formula	case	method	remark	Q_Bader of Ti (ground state) [e]	QTAIM charge of Ti in the presence of the core hole, including the hole's charge [e]
clean TiN(100)	surface Ti atom (bonded to 5 N, and to Si of the adsorbate; 0.1 Å below the adsorbate-free surface's top heavy atom) beside reacted Si(nPr)Cl3 (split into C3H7Cl2Si (on Ti) and Cl (on Ti)), areal coverage of 0.86 per square nanometer	r2SCAN on r2SCAN+rVV10 geometries	other products may be lower	1.80	1.41